reaction MoO2(acac)2* → MoO(acac)2* + O* on Mo(321) precovered with 7.8 O per nm², 1.67 nm² cell, acac: acetylacetonate; harmonic transition-state theory on rev-vdW-DF2 (remark: this method missed its lab check on clean surfaces' barriers; the barrier may be far too high, as the top wasn't joined to the reactant; no saddle, as the path falls straight to the products; may be too fast, as any rise to the separated fragments isn't counted); log10 of the forward rate constant in s⁻¹ (200 °C): 7.1; log10 of the forward rate constant in s⁻¹ (300 °C): 7.7; log10 of the forward rate constant in s⁻¹ (400 °C): 8.1; log10 of the reaction probability per collision from the gas (300 °C, if the layer doesn't block it): 0.0
Ta2NiSe7 in C2/m, r2SCAN structure, axes b < a < c; PBEsol + Boltzmann transport with a constant mean free path (remark: the same calculation in r2SCAN missed its lab check; without dispersion, so weakly bound layers or chains may lie too far apart; so anisotropic that a polycrystal's value can lie far from the mean); apparent carrier density from the size of the mean Hall coefficient at 295 K: 0.207 ×10²² cm⁻³; Hall mobility at 295 K per nm of mean free path: 2.88 cm²/(V s)
alpha-Al2O3 in R-3c, Re on Al's site, net spin 1 μB at charge +3 and 2 μB at charge +2; DD-r²SCAN (remark: the carrier changes its orbital on the way; from an extrapolated curve; such barriers missed their lab check, and real ones can be far lower); classical capture barrier from the configuration-coordinate curves (hole capture at charge +2): 0.08 eV
Co in Fm-3m, in shear on (111) along [11-2], other stresses relaxed; PBEsol; distance between the Co-Co neighbours that the load stretches most (at 0% shear strain): 2.452 Å; distance between the Co-Co neighbours that the load stretches most (at 1.4% shear strain): 2.467 Å; distance between the Co-Co neighbours that the load stretches most (at 3.5% shear strain): 2.489 Å; distance between the Co-Co neighbours that the load stretches most (at 7% shear strain): 2.527 Å
wurtzite GaN in P63mc, Cd on Ga's site next to Cd on Ga's site, net spin 3 μB at charge +1 and 2 μB at charge 0; HSE06 (remark: the spin is unsure; such values missed their lab check); effective phonon energy (charge +1, along the +1/0 configuration coordinate): 29 meV; relaxation energy (charge 0, from the geometry of charge +1): 0.34 eV; Huang Rhys factor (charge 0, from the geometry of charge +1): 7.5; effective phonon energy (charge 0, along the +1/0 configuration coordinate): 33 meV; emission width at 0 K (electron capture at charge +1): 0.32 eV
4H-carborundum in #186, vanadium dopant on a Si site, 4H polytype, charge -1, spin 1, on the quasi-cubic site of Si, about C3v symmetry, nucleus: C with 4 Si at 1.90 to 1.91 Å, 3.06 Å from the atom with the most spin; HSE06; principal ¹³C hyperfine value (smallest in size): 0.63 MHz; principal ¹³C hyperfine value (middle in size): -1.40 MHz; principal ¹³C hyperfine value (largest in size): -1.40 MHz; core-polarization part of the isotropic ¹³C hyperfine coupling: 0.17 MHz
Ge(111), H-capped at every top Ge atom, with F in place of 4.8 H per nm², reaction H(surface) + HF(g) → F(surface) + H2(g), surface unit cell of 1.25 nm²; RPBE//r²SCAN+rVV10 (remark: r2SCAN+rVV10 missed its lab check on metals); mean reaction energy (from zero up to this coverage): -0.25 eV; mean reaction energy (from 2.4 per nm² up to this coverage): -0.19 eV
chlorine loss from adsorbed SiBrCl3 (SiBrCl3* → SiBrCl2* + Cl*) on the Si/Ti-terminated C54-TiSi2(131) slab with bulk axes a < b < c; harmonic transition-state theory on RPBE//rev-vdW-DF2; log10 of the backward rate constant in s⁻¹ (300 °C, per site at unit coverages): -8.1; log10 of the reaction probability per collision from the gas (300 °C): -5.3
uncovered (111) face of iridium, band of the Ir-C stretch of CH2 bonded to C and Ir (2 modes per cell) at the reacting site after the step ZnEt* → Zn* + Et* (earlier: ZnEt2 dissociates at its bond to Et), 1.0 nm² supercell; r²SCAN+rVV10 (remark: such values missed their lab check in r2SCAN+rVV10; noisy force constants; the product may have lower forms); harmonic wavenumber of the band's lowest mode: 475 cm-1; harmonic wavenumber of the band's highest mode: 481 cm-1
WOF4 adsorbed on Si-terminated tetragonal WSi2(112) precovered with 3.2 N(CH3)2 per nm², 1.24 nm² cell; rev-vdW-DF2; net Bader charge on the adsorbate: -0.88 e; work function change on adsorption: 0.66 eV; highest harmonic wavenumber of the adsorbate: 822 cm-1
argutite (germanium(IV) oxide), Cu dopant on a Ge site, charge 0, spin 3/2, about Cs symmetry, nucleus: Ge with 6 O at 1.82 to 1.97 Å, 2.95 Å from the atom with the most spin; PBEsol on HSE06 geometries (remark: not a gapped ground state in this method); quadrupole coupling eQVzz/h of ⁷³Ge: 18.7 MHz; net spin on the atom (in its Voronoi cell): -0.004 electrons
a-InGaZnO4 cooled at a rate of 270 × 10¹² K/s, O atom (of a hydroxyl; neighbours Ga at 1.85 Å (which has 4 O), Ga at 1.99 Å (5 O); H at 0.982 Å; 0.98 Å from the defect) at interstitial H (charge +1; as a hydroxyl; nearest metals Ga at 2.3 Å, Zn at 2.5 Å, Zn at 2.6 Å, Ga at 2.6 Å and Zn at 2.8 Å), broadened by 1 eV, energy scale aligned to the experimental peak of ZnO; r²SCAN with half a core hole (remark: such values missed their lab check; a learned potential made the glass; includes a lasting rearrangement of the glass); onset of the O K-edge absorption (where the cross-section reaches 0.25 Mb): 534.07 eV; centroid of the O K-edge absorption (over 528 to 548 eV): 540.70 eV; peak energy of the O K-edge absorption (1st of 4 peaks): 536.3 eV; peak energy of the O K-edge absorption (2nd of 4 peaks): 540.8 eV; peak energy of the O K-edge absorption (3rd of 4 peaks): 544.3 eV; peak energy of the O K-edge absorption (4th of 4 peaks): 545.7 eV